DFT results

With RPBE//r2SCAN+rVV10, we obtain for OH/NH-terminated β-Si3N4(0001) (6.0/6.0 per nm²) after swapping 4.0 OH per nm² for F (cell area 1.50 nm²) (remark: the starting surface has a lower form) a modification-induced vacuum level shift, measured against the potential deep inside the slab of -0.24 eV. Calculations on H adsorbed on clean Si(100)-p(2×2) with tilted dimers, 8.5 atoms/nm² (cell area 1.18 nm²) with rev-vdW-DF2//r2SCAN+rVV10 (remark: a rebuilt layer, which a real surface needn't reach; r2SCAN+rVV10 missed its lab check on level shifts) yield a modification-induced vacuum level shift, measured against the potential deep inside the slab of -0.32 eV.